Calculated properties

N at the Σ5 (001) twist grain boundary in fcc Rh, most stable interstitial site, solute coverage of 1 atom per 0.72 nm² by DFT-r2SCAN (remark: this method missed its lab check) => E_seg vs. interstitial solute in bulk Rh (E_seg < 0: segregation favored) -1.03 eV